r2SCAN run on BeCd₂SSe₂ (P3m1, no. 156) finished: calculated electronic band gap = 1.5 eV
vdW-DF2 run on In4N2PAs (I-4) finished: lowest zone-centre optic mode frequency (negative when imaginary) = 67.90 cm⁻¹
PBEsol run on Si₂CSn (Fmm2, no. 42), -1.5% isotropic strain within the (010) plane finished: lowest zone-centre optic mode frequency (negative when imaginary) = 135.9 cm⁻¹
PET-OMat-S (machine-learned potential) run on Mo₄CaBaO₈ (Amm2, no. 38), +2.4% uniaxial deformation along [001] (remark: doubtful: it relaxed to a cell whose proportions differ from the given one's by over 8%) finished: lowest zone-centre optic mode frequency (negative when imaginary) = 66.04 cm⁻¹
HSE06 run on Ga₄SrBa₃Si₄ (P-6m2, no. 187) finished: cell volume per atom = 26 Å3/atom
r2SCAN run on AlY₅N₆ (Cmmm, no. 65), in the unit cell of Sc₅AlN₆ finished: average nearest-neighbor distance = 2.138 angstrom, average distance from the Y site to its 6 nearest neighbors = 2.239 angstrom
LDA run on MoGe (Pm-3m, no. 221), in the unit cell of MoSi (remark: doubtful) finished: Fermi velocity averaged over the Fermi surface = 4.387 10⁵ m/s
AK13 run on ZrHf₂Ca₃O₉ (Cmmm, no. 65) finished: me* = 0.66 m₀
r2SCAN run on InAuZrCl6 (P3m1) finished: cell volume per atom = 33 Å3/atom
SevenNet-l3i5 (machine-learned potential) run on NiCoPd₂ (C2/m, no. 12) finished: enthalpy of formation = 0.1 eV atom⁻¹
BEEF-vdW run on VHfSi₂O₇ (C2, no. 5) finished: maximum local spin moment = 2.644 μB
PBEsol run on HgAgCuSiTe₄ (I-4, no. 82) finished: cell volume per atom = 29 Å3/atom
HSE06 run on MgRhN (P42/mmc) finished: N(E) within ~0.4 eV of EF = 0.284 states/eV per atom
r2SCAN run on InAgMgSe₃ (Cm, no. 8) (remark: doubtful) finished: direction-averaged hole mass mh (harmonic mean) = 0.867 m₀
r2SCAN run on PtPd2Li (P4/mmm) finished: ab-plane electron-phonon resistivity at 300 K = 13.33 uOhm cm, phonon resistivity ρph parallel to c at T = 300 K = 9.544 uOhm cm, EPC constant λ = 0.377, electron mean free path at 300 K = 10.08 nm
r2SCAN run on Lu₃As₂S (P-3m1, no. 164), in the unit cell of Sc₃As₂S finished: intrinsic resistivity at 300 K = 15 uOhm cm